Simulation summary

Task: estimate the DFT (r2SCAN) result for HgPb₄ in R3̄m.
Answer: mean atomic volume 30.0 Å^3/atom

Q: What does optB86b-vdW give for Nb₃Te₂ in I4/mmm?
A: The mean atomic volume is 22.4 Å^3/atom.

Q: What does DFT (r2SCAN) give for Hf₂₄Ge₇O₆₀(CO₄) in P4̄2m?
A: The mean atomic volume is 10.7 Å^3/atom.

Q: What does DFT (r2SCAN) give for BaLaPd₂Sb₂ in P3̄m1?
A: The mean atomic volume is 27.9 Å^3/atom.

Q: What does DFT (r2SCAN) give for Ra₃Er₂O₅Cl₂ in I4/mmm?
A: The mean atomic volume is 20.8 Å^3/atom.

Task: estimate the DFT (r2SCAN) result for ScVGe in I4/mmm.
Answer: mean atomic volume 17.7 Å^3/atom

Task: estimate the DFT (r2SCAN) result for Li8TaNb7O24 in R3.
Answer: mean atomic volume 11.1 Å^3/atom

Q: What does DFT (r2SCAN) give for KCu₃ZnAs₂ in P2/m?
A: The mean atomic volume is 18.4 Å^3/atom.

Task: estimate the DFT (r2SCAN) result for Fe13Si3 in Pm-3m.
Answer: mean atomic volume 11.3 Å^3/atom

Task: estimate the B3LYP result for chalcopyrite-type CuPN₂.
Answer: mean atomic volume 9.9 Å^3/atom

Q: What does DFT (r2SCAN) give for NbSi31 in Cm?
A: The mean atomic volume is 20.4 Å^3/atom.

Q: What does DFT (r2SCAN) give for PrRh₂Pb in Pmma?
A: The mean atomic volume is 21.9 Å^3/atom.